* Cd2HfSnO6 in R3, no. 146: DFT (PBE) average electron effective mass 0.26 mₑ
* θ-Al2O3 in C2/m, no. 12: PBE+D3 average electron effective mass 0.38 mₑ
* Zn2GaAl3O8 in Cm, no. 8, +1.6% equibiaxial strain in (100): SCAN average electron effective mass 0.31 mₑ
* InAl2Sb3 in P3m1, no. 156, P = 1.5 GPa: DFT-LDA average electron effective mass 0.05 mₑ
* CSiO4 in F-43m: DFT (PBEsol) average electron effective mass 0.64 mₑ
* ZnSnBr6, 2D slab, biaxially strained in plane by +1%: PW91 (remark: doubtful) average electron effective mass 1.05 mₑ
* AlNbO4 in Cmmm, no. 65, -1% equibiaxial strain in (001): rSCAN average electron effective mass 0.92 mₑ
* Sn3SiC4 in Amm2, Imm2 order: vdW-DF-cx average electron effective mass 0.28 mₑ
* MoS2, 2D slab: GLLB-SC average electron effective mass 0.42 mₑ
* BaSrTi2O6 in P4/mmm, no. 123: r2SCAN meta-GGA average electron effective mass 0.59 mₑ
* ZrSn3S6Se2 in Cm, no. 8: DFT (PBEsol) (remark: doubtful: the gap is so narrow that the bands may be inverted) average electron effective mass 0.39 mₑ
* Y3In2Al3N8 in Cm, no. 8, -2.4% (001) biaxial strain, out-of-plane dimension fixed: PW91 average electron effective mass 0.40 mₑ
* MgCl2 in P42/mnm, no. 136: DFT (PBE) average electron effective mass 0.37 mₑ
* HfZr2TiO8 in Pm, +2.4% biaxial strain in the (001) plane: DFT (PBEsol) (remark: doubtful) average electron effective mass 3.17 mₑ
* CsCl-type KBr: r2SCAN meta-GGA average electron effective mass 0.34 mₑ; vs measured: KBr (Fm-3m): electron mass 0.7 m_e (polaron mass, low temperature, cyclotron resonance)
* SnSi5Ge6 in Cm, no. 8, under uniaxial strain of -1.2% in the [100] direction: DFT (PBE) (remark: doubtful: the gap is so narrow that the bands may be inverted) average electron effective mass 0.11 mₑ
* SiGe in Pmm2, no. 25, +3% (001) biaxial strain, out-of-plane dimension fixed: DFT (PBE) (remark: doubtful: the gap is so narrow that the bands may be inverted) average electron effective mass 0.10 mₑ
* Cu2O in Pn-3m, no. 224, +2.4% equibiaxial strain in (110): r2SCAN meta-GGA average electron effective mass 0.97 mₑ; vs measured: unstrained Cu2O (cuprite, Pn-3m): electron mass 0.99 m_e (polaron mass, uncorrected)
* AgNO2 in Imm2, no. 44, under uniaxial strain of +1.2% in the [100] direction: rVV10 average electron effective mass 1.72 mₑ
* ZrGeSiO6 in P2, at 10 GPa: GLLB-SC average electron effective mass 0.70 mₑ
* PbHgTe2 in R3m, +3.6% biaxial strain in the (0001) plane, other dimensions held: PBE+D3(BJ) average electron effective mass 0.43 mₑ
* cubic BaSnO3 in Pm-3m: DFT (PBE) average electron effective mass 0.12 mₑ; vs measured: BaSnO3 (Pm-3m): electron mass 0.4 m_e (film, 298 K, La-doped, epitaxial on (001) SrTiO3, from thermopower vs carrier density)
* KLaZr2O6 in Pmma, +1.5% biaxial strain in the (001) plane, other dimensions held: DFT (PBE) (remark: doubtful) average electron effective mass 0.74 mₑ
* Ba3Si6N2O12 in P-3, no. 147, under uniaxial strain of -1% in the [1-100] direction: DFT (PBEsol) average electron effective mass 0.47 mₑ